Computed values

single interstitial Co atom in a-Sc2O3, total charge +2, sample mean over the set of cells by DD-PBE0 on r2SCAN geometries (remark: not checked against measurements; a learned potential made the glass) -> effective migration barrier over 10 Å, measured from the lowest site 1.88 eV